With GFN1-xTB (tight binding), we obtain for WMo₃Se₈ (space group #25) (+1.2% shear strain between [100] and [010]) a calculated band gap of 1.10 eV.